Computed values

CuZn2Al (I-4m2)
functional: HSE06
remark: without LO-TO splitting
top zone-centre optical mode: 244 cm⁻¹

ordered Mg0.2Zn0.8Se0.4Te0.6 (I-4m2, tetragonal)
functional: SevenNet-0 (machine-learned potential)
remark: without LO-TO splitting
top zone-centre optical mode: 267 cm⁻¹